r2SCAN+rVV10 gives NaAgPb₂F₆ (space group R3) a K0 of 44 GPa.